Simulation summary

crystal, space group, case, functional, remark, result
CaTl2SiSe4, I-42m, -, r2SCAN meta-GGA, -, directional harmonic mean hole mass ⟨1/mh*⟩⁻¹ 0.638 m_0
Ta2V2WMn, P4mm, -, HISS, -, calculated bandgap 0.00 eV
RhIr2, P-3m1, -, PET-OMat-S (machine-learned potential), -, cell volume per atom 14.3 Å³ per atom
TiPt5P, P4/mmm, "[110], [001] shear strain component = +2.25%", HSE06 hybrid DFT, -, min. optical phonon freq. at Γ (imag. as negative) 71.35 1/cm
Ba2IrNiO6, I4/mmm, using the Sr2IrNiO6 cell parameters, DFT (PBEsol), -, min. optical phonon freq. at Γ (imag. as negative) 131.0 1/cm
Cu3Al3SiSe8, P-4, -, WC, doubtful: it includes the strain energy of another functional's geometry, E_form -0.56 eV/atom
TaTi3C2N2, P4/mmm, -, DFT (PBEsol), -, min. optical phonon freq. at Γ (imag. as negative) 209.9 1/cm
Cs3RbH4Po4, Imm2, -, r2SCAN+SOC, doubtful: it includes the strain energy of another functional's geometry, RbHPo–CsHPo mixing energy (Amm2 endmembers as reference) 2.505 meV atom⁻¹
Ge5Sn, I-4m2, -, r2SCAN+D3(BJ), -, cell volume per atom 24.4 Å³ per atom
Hf2TaRu, P4/mmm, -, WC, -, calculated bandgap 0.00 eV
Zr2WSi6, C222, -, SCAN+rVV10, doubtful: it includes the strain energy of another functional's geometry, E_form -0.41 eV/atom
Ca2SrI6, P-62m, -, HSE06+BSE, -, n at 589 nm including e–h interaction 2.446